DFT results

crystal  symmetry  case  functional  remark  result
FePt2Ni  P4/mmm  W substituting for Ni, 1 in 8  SOGGA  doubtful: it includes the strain energy of another functional's geometry  substitution energy E_sub -0.13 eV
Ru9Zn7Sb8 (ruthenium zinc antimonide)  Fm-3m  -  PBEsol+DMFT  -  largest local d moment surviving at long times in the paramagnet 0.100 μ_B; max. d-shell μ_inst 1.406 μ_B
CuK6O8Si2  P-1  S dopant on an O site (site 3 of 4), 4.17% S  r²SCAN+D3(BJ)-ATM  -  total spin magnetic moment of the cell 3 μ_B; maximum site-projected spin moment 0.608 μ_B
Zn3Al2Te6 (zinc aluminum telluride)  R3  neutral antisite Al on the Zn sublattice, 33-atom cell, from the pure elements  TM  doubtful: it includes the strain energy of another functional's geometry  defect formation energy 1.15 eV